Simulation summary

monoclinic Rb4HFBr2 [P2/m] by PBEsol+D3(BJ) => theoretical band gap 3.56 eV
ZnTa2N4 [Fd-3m] by DFT-HSE06 => theoretical band gap 1.16 eV